First-principles data

| formula | symmetry | functional | net spin moment [Bohr magnetons per atom] |
|---|---|---|---|
| BaI2·2H2O | No. 15 | r2SCAN+rVV10 | 0.00 |
| Mn4Fe3ZnC2 | No. 139 | r²SCAN | 2.02 |
| Fe2OCl4 | No. 2 | r2SCANh | 0.00 |
| Cs2Rb2Sn9 | Imm2 | GGA-PBE | 0.00 |
| Rb2Ti2O5 | No. 12 | r2SCAN+rVV10 | 0.00 |
| Cs2SiH2Br4 | No. 139 | r2SCAN+rVV10 | 0.00 |
| Li3FeP2 | No. 224 | GGA-PBE | 0.00 |
| Cs2SnSbAs | No. 46 | r²SCAN | 0.00 |
| Cd2MnI6 | No. 162 | r2SCAN+rVV10 | 0.00 |
| Re3OsN | P-3m1 | r²SCAN | 0.00 |
| Fe2RuAl6 | No. 21 | r²SCAN | 0.00 |
| CdPdO2 | Pmna | r2SCANh | 0.00 |
| RbPbCl3 | Amm2 | r2SCAN+rVV10 | 0.00 |
| Ni2MnF6 | No. 149 | GGA-PBE | 0.56 |
| NaCuCd | Imma | r²SCAN | 0.00 |
| RuSi2BP5 | No. 1 | GGA-PBE | 0.00 |
| LiPtIn | No. 43 | r²SCAN | 0.00 |
| orthorhombic CsAgCl2 | - | rev-vdW-DF2 | 0.00 |
| RbNi(SeH)Se | No. 64 | r2SCAN+rVV10 | 0.00 |
| CsMoI4 | No. 160 | r2SCAN+rVV10 | 0.50 |
| LuZnSi | I-4m2 | r²SCAN | 0.00 |
| SrAgTeF | P4/nmm | r²SCAN | 0.00 |
| Mn2CoH7 | No. 44 | r²SCAN | 0.00 |
| CoSO4 | Cmcm | r2SCAN+U | 0.00 |
| Mg7Si3Te | R3m | r²SCAN | 0.00 |
| VO | P63/mmc | PBE+U | 0.00 |
| K2ThSe3 | No. 12 | r²SCAN | 0.00 |
| CuNbS3 | No. 12 | r2SCAN+rVV10 | 0.00 |
| LiCoSeCl | I212121 | r²SCAN | 0.00 |
| Li4Pt3O8 | No. 12 | r²SCAN | 0.00 |
| UIr3B2 | No. 191 | GGA-PBE | 0.35 |
| PtRh2O4 | No. 69 | r²SCAN | 0.00 |